Crystal & System & Theory & Remark & Trap energy E$_T$ − E$_V$ for the +1/0 transition, with E$_V$ of 4H-SiC [eV] \\
\hline
interstitial C near the interfaces of SiO$_2$ on 4H-SiC(0001) and (000-1) & 0.9 Å inside the a-SiO$_2$ layer, measured from interface 2 with the C-face (000-1) of 4H-SiC, charge +1: bonded to 2 O + 1 Si, charge -2: bonded to 2 O + 2 Si & TASK & one site in one model; one charge is only metastable; includes a wider rearrangement of the stack; the defect moves or rebonds away from this site; the same calculation in HSE06 missed its lab check & -0.37 \\